Crystal & Space group & System & Functional & Surface formation energy [J m-2] \\
\hline
rhombohedral Nb₁₅VMn₁₅Si & R3m, no. 160 & (213̄1) face, no spin & r2SCAN meta-GGA & 2.97 \\
tetragonal Mg₂NiRhSb₂ & P4̄m2, no. 115 & (112) face, no spin & r2SCAN meta-GGA & 1.07 \\
monoclinic SrCaSiO₄ & P2₁/c, no. 14 & (001) face & r2SCAN meta-GGA & 0.88 \\
trigonal HfZr₂C₃ & P3̄m1, no. 164 & (101̄2) face & r2SCAN meta-GGA & 1.77 \\